Computed values

Calculations on titanium sulfide (Ti3S) (space group #63) (compare: mixture) with LDA against the same mixture relaxed again yield an energy in LDA above the mixture of its competing phases of -17 meV per atom.